First-principles data

GGA-PBEsol run on Ti2TaMn in P4/mmm finished: elastic constant C13 = 126.1 GPa, elastic constant C33 = 228.7 GPa, elastic constant C44 = 32.12 GPa, Voigt-Reuss-Hill Poisson ratio ν_VRH = 0.393, polycrystalline P-wave velocity = 4.955 km/s, transverse sound velocity vt of the polycrystalline aggregate = 2.084 km/s
TASK run on TiSn4S5Se5, sheet finished: E_vac − E_VBM = 6.34 eV